Calculated properties

## a-InGaZnO₄, O atom (neighbours Zn at 1.99 Å (which has 4 O), In at 2.01 Å (5 O), In at 2.18 Å (6 O); 3.32 Å from the defect) at an O vacancy (charge 0; the missing O was bonded to 1 In and 3 Zn; nearest metals Zn at 1.6 Å, In at 1.7 Å, Zn at 1.8 Å, Zn at 2.8 Å and Zn at 3.3 Å)
LAK on r2SCAN geometries results
remark: such values missed their lab check; a learned potential made the glass; includes a lasting rearrangement of the glass
nuclear quadrupole coupling constant C_Q of ¹⁷O: 3.25 MHz
quadrupolar asymmetry parameter η_Q: 0.62